| crystal | space group | case | method | remark | conduction band minimum below the vacuum level [eV] | measured |
|---|---|---|---|---|---|---|
| γ-In2S3 | P-3m1 | sheet, 1 layer | HSE06@PBE | - | 5.6 | - |
| Al2AsSb(11-20) surface | R3m | film thickness 8.5 Å | DFT-PBE | - | 4.1 | - |
| MgZnO2 | Pmc21 | (010) surface, 22.4 Å film | PBEsol+D3(BJ) | - | 3.4 | - |
| SiGe | R-3m | (11-20) surface, 7.9 Å film, hydrogen-capped | MS2 | - | 3.3 | - |
| Ga2AlN3(010) surface | Immm | film thickness 4.2 Å | DFT-PBEsol | - | 3.2 | - |
| MoSSe | Cm | free-standing 2D crystal, N = 2 layers | vdW-DF | doubtful | 4.3 | - |
| KScSTe(11-20) surface | R3m | film thickness 8.1 Å | DFT-PBEsol | - | 2.9 | - |
| wurtzite LiCl(11-20) surface | - | film thickness 7.9 Å | PBE+D3(BJ) | - | 1.7 | - |
| cubic diamond (C) | - | (110)-oriented surface, 5.0 Å slab, dangling bonds saturated with H | DFT (LDA) | - | 0.8 | - |
| β-Sn3N4(0001) surface | - | film thickness 6.9 Å | PBE+D3(BJ) | - | 5.4 | - |
| zinc-blende CdO(110) surface | - | film thickness 10.8 Å | DFT-r2SCAN | - | 5.2 | - |
| ZnO(110) surface | F-43m | film thickness 8.2 Å | DFT-PBE | - | 4.7 | ZnO (P63mc): electron affinity 4.17 eV (conduction band minimum relative to vacuum) |
| AlGa5Se6 | - | free-standing 2D crystal | DFT-HSE06 | doubtful | 3.5 | - |
| NaS2 | I-42d | (110) surface, 3.4 Å film | HSE06@PBE | - | 2.5 | - |
| ScAlN2(11-20) surface | R3m | film thickness 6.6 Å | BLYP | - | 2.1 | - |
| HfZrO4(010) surface | Pc | film thickness 5.2 Å | DFT-HSE06 | doubtful: the cells may differ in a second way, such as a distortion that only some of them made, so their differences needn't come from the stated change | 2.9 | - |
| Hf2TiSnS8 | Cm | sheet, 1 layer | vdW-DF-cx | - | 5.8 | - |
| MgTe3(100) surface | P-421m | film thickness 7.8 Å | DFT-HSE06 | doubtful: the cells may differ in a second way, such as a distortion that only some of them made, so their differences needn't come from the stated change | 4.4 | - |
| VO2(R) | - | (001)-oriented surface, film thickness 4.2 Å | DFT-r2SCAN | - | 5.0 | - |
| SiGe2N4 | P21/m | (010) surface, 7.6 Å film | PBE+D3 | - | 4.9 | - |
| HfSn3O8(010) surface | Cmmm | film thickness 6.9 Å | DFT-PBE | - | 5.9 | - |
| BP | P63/mmc | free-standing 2D crystal, N = 2 layers | DFT (LDA) | - | 4.9 | - |
| B3 AlP(110) surface | - | film thickness 11.6 Å | HSE06@PBE | - | 4.3 | - |
| greenockite (CdS) | - | (10-10)-oriented surface, film thickness 14.6 Å | revPBE | - | 4.5 | CdS (P63mc): electron affinity 4.5 eV (n-type) |